compound; symmetry; method; result
Ga₅Al₃Te₈; P3m1, no. 156; PET-OMat-S+D3(BJ) (machine-learned potential); cell volume per atom 30.0 Å³/atom
Al3P2Sb; P3m1; HSEsol; theoretical Eg (direct) 1.444 eV